First-principles data

At the DD-PBE0 on HSE06 geometries level, C_O in monoclinic ZrO2 (charge +1, spin 1/2, on the O site with 3 Zr at a mean 2.09 Å, about C1 symmetry, nucleus: O with 4 Zr at 2.12 to 2.30 Å, 2.6 Å from the atom with the most spin) (remark: this charge is never the stable one; the sign means little, as η is near 1) shows a nuclear quadrupole coupling constant of ¹⁷O of 1.00 MHz.